Simulation summary

When Sr substituting for La in Mg2LaAg (F-43m) (1 in 8) is calculated with PET-OMat-S (machine-learned potential), the substitution energy is 0.50 eV.
When S substituting for Se (next to 4 Sr and 2 Y) in Sr4YSe5 (I4/m) (1 in 15) is calculated with r²SCAN, the substitution energy is -0.19 eV.
When the point defect Li_Cu in CuRh3 (I4/mmm) (1 in every 8 substituted) is calculated with r²SCAN, the substitution energy is -0.44 eV.
When the point defect Ni_Pd in Pd2Pt5Mg (C2/m) (1 in every 8 substituted) is calculated with PET-OMat-S (machine-learned potential), the substitution energy is 0.20 eV.
We ran r²SCAN on the point defect Au_Al (site 1 of 2) in strontium dialuminate (SrAl4O7) (C2/c) (1 in every 8 substituted) and found that its substitution energy is 9.59 eV.
We ran vdW-DF-C09 on the point defect Ge_In (site 1 of 3) in AlIn6Sb7 (I-4m2) (1 in every 12 substituted) (remark: doubtful: it includes the strain energy of another functional's geometry) and found that its substitution energy is 0.83 eV.
When Sn substituting for Ge (5-fold site) in ThIr2Ge2 (Cmme) (1 in 12) is calculated with MACE-MPA-0 (machine-learned potential), the substitution energy is 0.92 eV.
When the point defect Ta_Sn in a sheet of SnTeS4 (1 in every 12 substituted) is calculated with rMS-RPBEl (remark: doubtful: it includes the strain energy of another functional's geometry), the substitution energy is -1.79 eV.
When the point defect Pb_Ni in A15 NiV3 (1 in every 8 substituted) is calculated with mBEEF (remark: doubtful: it includes the strain energy of another functional's geometry), the substitution energy is 2.23 eV.
We ran PET-MAD-S 1.6 (machine-learned potential) on Ge substituting for As in BaPt2As2 (I4/mmm) (1 in 10) and found that its substitution energy is 0.21 eV.
We ran HSE on the point defect Ru_Rh in PdRh2 (I4/mmm) (1 in every 18 substituted) and found that its substitution energy is 0.02 eV.
When the point defect W_Cd in rock-salt cadmium selenide (1 in every 16 substituted) is calculated with SevenNet-0 (machine-learned potential), the substitution energy is 1.15 eV.